Simulation summary

- Sr5AgZn4 (space group P4/mmm), (110) surface, t_film = 5.4 Å: N12 work function 2.33 eV
- ordered W0.5Mo0.5Ge2 (space group P4/mmm), (110) surface, t_film = 9.3 Å: HSEsol work function 4.42 eV
- PtV2Te6, neutral point defect Pt_V in a sheet, simulation box of 27 atoms: MS-B86bl (remark: doubtful) work function 4.72 eV
- BaMnIrAs2 (space group I-4m2), (100) surface, t_film = 5.9 Å: HSE06 (remark: not the ground state) work function 2.99 eV